{"compound": "RbCeOSe", "space_group": "#25", "method": "GGA-PBEsol", "longest distance from O to its first shell of neighbours [Å]": 2.185}
{"compound": "Mg2PtO4", "space_group": "#74", "system": "-1.5% uniaxial strain along [001]", "method": "LDA", "longest distance from O to its first shell of neighbours [Å]": 2.082, "mean transverse strain [%]": 0.534}
{"compound": "La2FeCoO6", "space_group": "#2", "system": "+3% uniaxial strain along [100]", "method": "GGA-PBEsol", "longest distance from O to its first shell of neighbours [Å]": 1.990, "mean transverse strain [%]": -0.837}
{"compound": "Ba2Hf2O5S", "space_group": "#47", "method": "GGA-PBE", "longest distance from O to its first shell of neighbours [Å]": 2.389}
{"compound": "MgZn2O3", "space_group": "#8", "system": "+0.8% biaxial strain in the (001) plane", "method": "LDA", "longest distance from O to its first shell of neighbours [Å]": 1.972, "strain normal to the (001) plane [%]": -0.904}
{"compound": "monoclinic soda ash", "system": "-1.5% biaxial strain in the (001) plane", "method": "r²SCAN", "longest distance from O to its first shell of neighbours [Å]": 1.287}
{"compound": "ordered Hf0.5Ti0.5O2", "space_group": "#4", "system": "+1% uniaxial strain along [001]", "method": "r²SCAN", "longest distance from O to its first shell of neighbours [Å]": 2.228, "mean transverse strain [%]": -0.195}
{"compound": "Li4ZrS3O", "space_group": "#36", "system": "-1.6% uniaxial strain along [100]", "method": "GGA-PBE", "longest distance from O to its first shell of neighbours [Å]": 2.111, "mean transverse strain [%]": 0.413}
{"compound": "high-temperature trivanadium pentoxide", "space_group": "#15", "system": "-3% biaxial strain in the (001) plane", "method": "GGA-PBEsol", "longest distance from O to its first shell of neighbours [Å]": 2.070, "strain normal to the (001) plane [%]": 2.845}
{"compound": "Cd3In2GeO8", "space_group": "#8", "system": "-1% uniaxial strain along [100]", "method": "LDA", "longest distance from O to its first shell of neighbours [Å]": 2.217, "mean transverse strain [%]": 0.399}
{"compound": "CdSnO2", "space_group": "P21/m", "system": "at 8 GPa", "method": "r²SCAN", "longest distance from O to its first shell of neighbours [Å]": 2.357, "change in volume [%]": -10.10}
{"compound": "ScInGa2O6", "space_group": "#8", "system": "+1% biaxial strain in the (001) plane", "method": "GGA-PBEsol", "longest distance from O to its first shell of neighbours [Å]": 2.222, "strain normal to the (001) plane [%]": -0.855}
{"compound": "HfMo2TiO8", "space_group": "P2/m", "system": "+1% uniaxial strain along [001]", "method": "r²SCAN", "longest distance from O to its first shell of neighbours [Å]": 2.098, "mean transverse strain [%]": -0.383}
{"compound": "andalusite (Al2SiO5)", "system": "-0.75% biaxial strain in the (001) plane", "method": "GGA-PBE", "longest distance from O to its first shell of neighbours [Å]": 1.844, "strain normal to the (001) plane [%]": 0.427}
{"compound": "lanthanum yttriate", "space_group": "#8", "system": "+2% biaxial strain in the (001) plane", "method": "LDA", "longest distance from O to its first shell of neighbours [Å]": 2.637, "strain normal to the (001) plane [%]": -1.593}
{"compound": "CaCO3", "space_group": "Pnma", "system": "+2.4% biaxial strain in the (001) plane", "method": "r²SCAN", "longest distance from O to its first shell of neighbours [Å]": 1.297, "strain normal to the (001) plane [%]": -3.804}
{"compound": "InCu7O4", "space_group": "#12", "system": "-2% biaxial strain in the (100) plane", "method": "GGA-PBEsol", "longest distance from O to its first shell of neighbours [Å]": 1.853, "strain normal to the (100) plane [%]": 3.570}
{"compound": "Ba3ZrTi2O9", "space_group": "#65", "system": "+1.5% uniaxial strain along [100]", "method": "GGA-PBE", "longest distance from O to its first shell of neighbours [Å]": 2.134, "mean transverse strain [%]": -0.335}
{"compound": "bismuth orthotantalate", "space_group": "#36", "method": "GGA-PBE", "longest distance from O to its first shell of neighbours [Å]": 2.401}
{"compound": "HfTi2VO8", "space_group": "#47", "method": "GGA-PBEsol", "longest distance from O to its first shell of neighbours [Å]": 2.073}
{"compound": "TaNbO5", "space_group": "P21/m", "system": "+1.2% uniaxial strain along [010]", "method": "GGA-PBE", "longest distance from O to its first shell of neighbours [Å]": 2.174, "mean transverse strain [%]": -0.112}
{"compound": "ordered Zr0.5Ti0.5O2", "space_group": "#65", "system": "-2.4% biaxial strain in the (100) plane", "method": "GGA-PBE", "longest distance from O to its first shell of neighbours [Å]": 2.077, "strain normal to the (100) plane [%]": 1.118}
{"compound": "HfWO5", "space_group": "Pm", "system": "-1.5% biaxial strain in the (100) plane", "method": "GGA-PBE", "longest distance from O to its first shell of neighbours [Å]": 2.195, "strain normal to the (100) plane [%]": 0.948}
{"compound": "Li4RuIrO6", "space_group": "#5", "system": "+2.4% biaxial strain in the (010) plane", "method": "GGA-PBE", "longest distance from O to its first shell of neighbours [Å]": 2.283, "strain normal to the (010) plane [%]": -1.429}